First-principles data

DFT (r2SCAN) predicts that a (11-20)-oriented surface of delafossite CuAlO$_{2}$ [R-3m, #166] (10.0 Å film) has a CBM depth below vacuum of 2.71 eV.
DFT (r2SCAN) gives a (110)-oriented surface of Sr$_{2}$SnS$_{3}$ [C2/c, #15] (10.8 Å film) a CBM depth below vacuum of 1.72 eV.
DFT (LDA) gives a sheet of BiSb$_{3}$S$_{3}$Te$_{3}$ a CBM depth below vacuum of 4.85 eV.
r²SCAN+SOC gives a (110)-oriented surface of CuBiSF$_{2}$ [Cmcm, #63] (14.7 Å film) a CBM depth below vacuum of 3.68 eV.
r²SCAN+rVV10 gives the (010) surface of Y3Sc2AlN6 [C2/m] (9.8 Å film) a CBM depth below vacuum of 1.87 eV.
DFT (LDA) predicts that a (001)-oriented surface of ZnWO$_{4}$ [P2$_{1}$/c, #14] (10.3 Å film) has a CBM depth below vacuum of 5.37 eV.
hybrid DFT (HSE06) gives a (100)-oriented surface of Al$_{5}$P$_{3}$As$_{2}$ [C2, #5] (17.6 Å film) a CBM depth below vacuum of 4.48 eV.
HSEsol gives a (100)-oriented surface of CsAuH$_{3}$ [I4/mmm, #139] (9.3 Å film) a CBM depth below vacuum of 1.94 eV.
DFT (LDA) gives a sheet of YI$_{3}$ a CBM depth below vacuum of 3.77 eV.
DFT (r2SCAN) predicts that the (010) surface of CaLa2HfO6 [P21/c] (6.0 Å film) has a CBM depth below vacuum of 1.76 eV.
hybrid DFT (HSE06) gives a (11-20)-oriented surface of ZnSe [R3m, #160] (6.0 Å film) a CBM depth below vacuum of 3.29 eV. As measured, ZnSe (cubic, F-43m) has an electron affinity of 4.09 eV.
DFT (LDA) predicts that a (010)-oriented surface of MgCuInTe$_{3}$ [Cm, #8] (8.9 Å film) has a CBM depth below vacuum of 4.07 eV.